compound	space group	case	functional	lowest q = 0 optical phonon frequency ν_opt (minus sign if imaginary) [cm^-1]
Sc8Zr2ZnHg	I4/mmm	-1% uniaxial strain along [110]	PET-OMAD-S (machine-learned potential)	59.82